First-principles data

crystal & symmetry & theory & result \\
\hline
Ag2MgSiS3Se & Cm & HSE & density 4.057 g/cm³; average nearest-neighbor distance ⟨dNN⟩ 2.302 Å; lattice constant a 7.910 Å; b lattice parameter 7.792 Å; lattice parameter c 7.076 Å; conventional unit cell angle β 123.7 degrees \\
In7P2Sb5 & R3m & r²SCAN & density 5.394 g/cm³; average nearest-neighbor distance ⟨dNN⟩ 2.715 Å; lattice constant a 4.508 Å; lattice parameter c 77.39 Å; mean In-site bond distance (CN = 4) 2.764 Å \\